Simulation summary

(2×2)-O/Ru(0001) (0.25 ML, hcp hollow), Hf atom (bonded to 4 N, and to O of the surface) of intact adsorbed Hf(NMe2)4, surface coverage 0.99 nm⁻² by r²SCAN+rVV10 → length of the shortest hafnium–nitrogen bond 2.04 Å, max. Hf-N bond distance 2.37 Å, length of the Hf-O bond to the substrate 2.18 Å, z coordinate relative to the highest non-hydrogen atom of the slab without adsorbate 1.6 Å
clean Mo(110), Hf atom (bonded to 3 N and 5 C) of intact adsorbed HfCp(NMe2)3, surface coverage 0.89 nm⁻² by r²SCAN+rVV10 → length of the shortest hafnium–nitrogen bond 2.20 Å, max. Hf-N bond distance 2.21 Å, length of the shortest hafnium–carbon bond 2.60 Å, max. Hf-C bond distance 2.65 Å, z coordinate relative to the highest non-hydrogen atom of the slab without adsorbate 2.9 Å
(101) surface of α-cristobalite SiO2 with a single-silanol density of 4.9 nm⁻², Hf atom (in C9H24HfN3; bonded to 3 N, and to 2 O of the surface) of the adsorbed product of the step O-H* + Hf(NEtMe)4 → O-Hf(NEtMe)3* + HNEtMe, surface coverage 0.61 nm⁻² by r²SCAN+rVV10 (remark: the product may have lower forms) → length of the shortest hafnium–nitrogen bond 2.03 Å, max. Hf-N bond distance 2.11 Å, d_min(Hf_ads–O_surf) 1.99 Å, maximum Hf–O bond distance to the substrate 2.53 Å, z coordinate relative to the highest non-hydrogen atom of the slab without adsorbate 1.4 Å
β-Si3N4(0001) (6.0 NH2/nm², 6.0 NH/nm²), Hf atom (in C9H17HfN2; bonded to 2 N and 5 C, and to N of the surface) of the adsorbed product of the step N-H* + HfCp(NMe2)3 → N-Hf(C5H5)(NMe2)2* + HNMe2, surface coverage 0.67 nm⁻² by r²SCAN+rVV10 (remark: the product may have lower forms) → length of the shortest hafnium–nitrogen bond 2.04 Å, max. Hf-N bond distance 2.07 Å, length of the shortest hafnium–carbon bond 2.53 Å, max. Hf-C bond distance 2.56 Å, length of the Hf-N bond to the substrate 2.06 Å, z coordinate relative to the highest non-hydrogen atom of the slab without adsorbate 2.1 Å
pristine (-111) facet of m-ZrO2, Hf atom (bonded to 4 N, and to 2 O of the surface) of intact adsorbed Hf(NMe2)4, surface coverage 0.75 nm⁻² by r²SCAN+rVV10 → length of the shortest hafnium–nitrogen bond 2.05 Å, max. Hf-N bond distance 2.28 Å, d_min(Hf_ads–O_surf) 2.18 Å, maximum Hf–O bond distance to the substrate 2.33 Å, z coordinate relative to the highest non-hydrogen atom of the slab without adsorbate 1.6 Å
gaseous (cyclopentadienyl)tris(dimethylamido)hafnium (HfCp(NMe2)3), Hf atom (bonded to 3 N and 5 C), isolated gas-phase molecule by r²SCAN+rVV10 → length of the shortest hafnium–nitrogen bond 2.04 Å, max. Hf-N bond distance 2.05 Å, length of the shortest hafnium–carbon bond 2.51 Å, max. Hf-C bond distance 2.56 Å
OH-terminated m-HfO2(-111) (terminal OH: 2.3 nm⁻², bridging OH: 2.3 nm⁻²), Hf atom (in C4H11HfN2; bonded to 2 N and C, and to 2 O of the surface) of the adsorbed product of the step O-Hf(NMe2)3* → O-Hf(NMe2)(NMeCH2)* + HNMe2 (earlier: Hf(NMe2)4 binds at O-H and loses NMe2 as HNMe2), surface coverage 0.76 nm⁻² by r²SCAN+rVV10 (remark: the product may have lower forms) → length of the shortest hafnium–nitrogen bond 2.15 Å, max. Hf-N bond distance 2.16 Å, d_Hf-C 2.22 Å, d_min(Hf_ads–O_surf) 1.92 Å, maximum Hf–O bond distance to the substrate 2.05 Å, z coordinate relative to the highest non-hydrogen atom of the slab without adsorbate 0.7 Å
Si0.5Ge0.5(100)-(2×1), with one H on each dimer atom, Hf atom (in C6H18HfN3; bonded to 3 N, and to Si of the surface) of the adsorbed product of the step Si-H* + Hf(NMe2)4 → Si-Hf(NMe2)3* + HNMe2, coverage 0.82 per nm² by r²SCAN+rVV10 (remark: one random arrangement of the alloy; the product may have lower forms) → length of the shortest hafnium–nitrogen bond 2.00 Å, max. Hf-N bond distance 2.01 Å, length of the Hf-Si bond to the substrate 2.76 Å, z coordinate relative to the highest non-hydrogen atom of the slab without adsorbate 2.9 Å